At the DFT-PBEsol level, hexagonal AsTe in P6_3/mmc (started as wurtzite) (remark: doubtful) shows a density of states within about 0.2 eV of the Fermi level of 0.571 states/eV per atom.

At the DFT-PBEsol level, tetragonal Sc3Ga2N5 in I4/mmm shows a lattice constant a of 3.137 Å, a lattice constant c of 21.47 Å, a density of 5.411 g/cm³, a mean distance to the nearest neighbour of 2.090 Å, a shortest distance from Ga to its first shell of neighbours of 1.990 Å and a longest distance from Ga to its first shell of neighbours of 2.219 Å.